| formula | symmetry | case | functional | result |
|---|---|---|---|---|
| Y2Pt6Al | C2/m | (001) surface, ending in 3 Pt over Y | r²SCAN | vertical relaxation of surface platinum (negative towards the centre of the slab) -0.06 Å |
| orthorhombic SrNb$_8$O$_{14}$(1 0 0) slab | Pbam | top layer 3 O (out of 4 O), then O (out of 4 O), 4 Nb, SrO$_6$, 4 Nb, 4 O and 4 O, from the bulk band edges | HSE | valence band maximum below the vacuum level 6.25 eV |